Calculated properties

Q: What does HSE06 give for BaCa2Br6 [P-31m] (+1.2% uniaxial strain along [0001])?
A: The volume per atom is 37.6 A^3/atom.

Task: estimate the PBEsol result for titanium platinum tin silicide (Ti₄Pt₄SnSi₃) [No. 121] (remark: doubtful).
Answer: static dielectric constant κ 23.9